Simulation summary

* orthorhombic YSi3N5 (space group P2_12_12_1), holmium atom occupying an yttrium lattice site, in the growth that favours it most: r2SCAN with HSE06 band edges (remark: further charges may be stable) formation energy (EF = Eg/2) 0.13 eV
* cubic SiAs4Se8 (space group F-43m), selenium-on-silicon antisite defect, in the growth that favours it most: r2SCAN+rVV10 with HSE06 band edges formation energy (EF = Eg/2) 0.51 eV
* monoclinic Ag6W3O8(TeO3)4 (space group C2/c), oxygen self-interstitial, in equilibrium with the phases into which the crystal would decompose: r2SCAN with HSE06 band edges (remark: further charges may be stable) formation energy (EF = Eg/2) 1.21 eV
* orthorhombic lithium triniobate (space group Cmcm), lithium self-interstitial, in the growth that favours it most: r2SCAN with HSE06 band edges (remark: further charges may be stable) formation energy (EF = Eg/2) -1.23 eV
* AgSnO(AsO4) (space group C2/c), Mo on As's site, in equilibrium with the phases into which the crystal would decompose: r2SCAN with HSE06 band edges (remark: further charges may be stable) formation energy (EF = Eg/2) 0.64 eV
* orthorhombic AIS, silver-on-indium antisite defect, in the growth that favours it most: r2SCAN with HSE06 band edges formation energy (EF = Eg/2) 1.09 eV
* triclinic ZnIn2Te3Se (space group P1), iron atom occupying a zinc lattice site, in the growth that favours it most: r2SCAN+rVV10 with HSE06 band edges (remark: further charges may be stable) formation energy (EF = Eg/2) 0.28 eV
* antiperovskite Ca3SnO (space group Pm-3m), O on Sn's site, in the growth that favours it most: r2SCAN with HSE06 band edges (remark: further charges may be stable) formation energy (EF = Eg/2) 3.23 eV